crystal & space group & system & method & remark & surface formation energy [J/m2] \\
\hline
As$_2$Ga$_2$In$_3$P$_3$(11$\bar{2}$0) & R3m, no. 160 & 8.2 Å thick film & DFT (PBEsol) & - & 0.62 \\
rock-salt HfN & Fm-3m & (001) surface, 4.5 Å film & r2SCAN meta-GGA & doubtful: it includes the strain energy of another functional's geometry & 1.66 \\